[r²SCAN+rVV10] 180-degree domain wall lying in (110) in ferroelectric Pca21 HfO2, a twin that exchanges a and b, by the operation (b,-a,-c): average length of the bonds formed by Hf within a ferroelectric domain = 2.143 Å, lav(Hf), domain wall = 2.149 Å, ⟨d(Hf)⟩, saddle point of wall motion = 2.193 Å
[r²SCAN+rVV10] the 180° domain wall on (110) in polar orthorhombic (Pca21) Hf0.5Zr0.5O2, with the tetragonal pattern kept and the polar layers shifted by half a cell, cations ordered in planes that alternate along b: average length of the bonds formed by Hf within a ferroelectric domain = 2.144 Å, average length of the bonds formed by Zr within a ferroelectric domain = 2.160 Å, lav(Hf), domain wall = 2.183 Å, lav(Zr), domain wall = 2.176 Å, ⟨d(Hf)⟩, saddle point of wall motion = 2.166 Å, ⟨d(Zr)⟩, saddle point of wall motion = 2.172 Å